Computed values

ZrO2 (Pca21), Cl on O's site, site 4a at 0.13 0.43 0.36, in the growth that favours it most; r²SCAN with HSE06 band edges (remark: further charges may be stable); E_f(q = +1, EF = E_VBM) -1.85 eV; E_f(q = 0, EF = E_VBM) 2.90 eV; E_f(q = -1, EF = E_VBM) 7.93 eV
N6 Sc5 Y1 (C2/m), C atom occupying a N lattice site, site 4i at 0.26 0 0.74, in the growth that favours it most; r²SCAN with HSE06 band edges; E_f(q = +1, EF = E_VBM) 1.95 eV; E_f(q = 0, EF = E_VBM) 1.25 eV; E_f(q = -1, EF = E_VBM) 1.67 eV
Sb2(SO4)3 (P21/c), Co on Sb's site, site 4e at 0.35 0.06 0.78, in the growth that favours it most; r²SCAN with HSE06 band edges (remark: further charges may be stable); E_f(q = 0, EF = E_VBM) 1.27 eV; E_f(q = -1, EF = E_VBM) 2.67 eV; E_f(q = -2, EF = E_VBM) 7.46 eV
rutile titanium dioxide, Cu atom occupying a Ti lattice site, in the growth that favours it most; r²SCAN with HSE06 band edges (remark: further charges may be stable); E_f(q = -1, EF = E_VBM) 3.08 eV; E_f(q = -2, EF = E_VBM) 4.45 eV; E_f(q = -3, EF = E_VBM) 6.84 eV